We ran B3LYP-D4/C-PCM with no outer waters on [MnO3(OH)]⁻ in aqueous solution (tetrahedral, doublet) and found that its shortest bond length from Mn to oxo is 1.596 Å, its longest bond length from Mn to oxo is 1.624 Å and its Mn–O distance to the hydroxido ligand is 1.784 Å.